Sc4RhBi in P21/m by DFT (r2SCAN) => net magnetic moment 0.30 μB/atom
Ag₂Br₆Cr in P1̄ by r²SCAN+U+rVV10 => net magnetic moment 0.22 μB/atom